Computed values

[HISS] MnC2O6 (space group R-3): computed band gap = 3.89 eV
[HSE06+D3(BJ)] (110) RbKBrI surface (space group P4/mmm), 3.5 Å film: computed band gap = 4.94 eV